Computed values

Compound; Symmetry; Method; Result
SbSeY₃; Pnma, #62; r2SCAN+rVV10; "⟨V_Bader⟩(Y) 20.0 Å^3; ⟨V_Bader⟩(Sb) 42.6 Å^3; ⟨V_Bader⟩(Se) 30.5 Å^3"
NbPN3; Amm2; r2SCAN meta-GGA; "⟨V_Bader⟩(Nb) 12.2 Å^3; ⟨V_Bader⟩(P) 3.7 Å^3; ⟨V_Bader⟩(N) 16.7 Å^3"